First-principles data

| crystal | symmetry | system | method | remark | computed band gap E_g [eV] |
|---|---|---|---|---|---|
| Mo4AuC2As | P-6m2 | on the lattice of Ta4AuC2As | r2SCAN-L | - | 0.00 |
| CaSrBa2Se4 | P2/m, No. 10 | - | DFT (PBEsol) | - | 1.77 |
| ScCsSe2 | P-3m1, No. 164 | - | QSGW | - | 3.22 |
| CuNaF6 | R-3m, No. 166 | at 1.5 GPa | M06 | - | 3.03 |
| HfSr2Se4 | I4/mmm, No. 139 | on the lattice of Ba2HfSe4 | MVS | - | 1.04 |
| Al2GaRuSc3Ge2 | Amm2, No. 38 | - | MN15-L | - | 0.00 |
| VZr2Ta2N5 | P-6m2, No. 187 | - | PBEsol+DMFT | - | 0.00 |
| L21 SnRu2Mn | - | - | PBEsol+DMFT | not the ground state | 0.00 |
| TlAsF4 | C2 | - | r2SCANh | - | 5.56 |
| Ni4ZrTiHfSb4 | I-4, No. 82 | - | hybrid DFT (HSE06) | - | 0.93 |
| Li2ThSnSe4 | P2/m | -2% biaxial strain in the (001) plane | hybrid DFT (HSE06) | - | 1.14 |
| PdNb | P4/nmm, No. 129 | - | SCAN | - | 0.00 |
| β-MoSi2 | P6222 | +5.4% shear strain between [1-100] and [0001] | DFT (PBEsol) | - | 0.00 |
| PbZnAg2S4 | I-4, No. 82 | - | r2SCAN+SOC | doubtful: the gap is so narrow that the bands may be crossed or inverted | 0.04 |
| InZnRh2 | P4/mmm, No. 123 | +2% biaxial strain in the (110) plane, other dimensions held | DFT (PBEsol) | - | 0.00 |
| MoSnS4 | R3m, No. 160 | - | r2SCANh+SOC | - | 0.56 |